Crystal; Symmetry; Case; Method; net atomic charge of Os from Bader analysis, site nearest the fault plane [e]; Nearest-neighbour distance of Os at the site closest to the fault plane [Å]; Q_Bader(Os), far from the fault [e]; dNN(Os) far from the fault [Å]; Relaxation volume Ω_rel in the bulk-like region distant from the fault [Å^3]
Nb; Im-3m, cubic; Os_Nb at the unstable stacking fault along the 1/2[1-11] slip path on (110); r²SCAN; -1.84; 2.679; -1.87; 2.796; -5.5
Au; Fm-3m, cubic; Os_Au at the unstable stacking fault along the 1/6[11-2] slip path on (111); r²SCAN; 0.34; 2.799; 0.31; 2.864; -3.3
Ru; P63/mmc, hexagonal; Os substituting for Ru at the I2 intrinsic stacking fault on (0001); r²SCAN; -0.14; 2.639; -0.12; 2.64; 0.6